With harmonic transition-state theory on optB88-vdW//rev-vdW-DF2, we obtain for the Langmuir–Hinshelwood step H2O* + I* → HI* + OH* on the (321) surface of Mo precovered with 6.3 I per nm² (slab cell with a surface area of 1.11 nm²) (remark: the same calculation in rev-vdW-DF2 missed its lab check on clean surfaces' barriers; an adsorbed state may be short-lived) a log10 of the backward rate constant in s⁻¹ (300 °C, per site at unit coverages) of 5.1.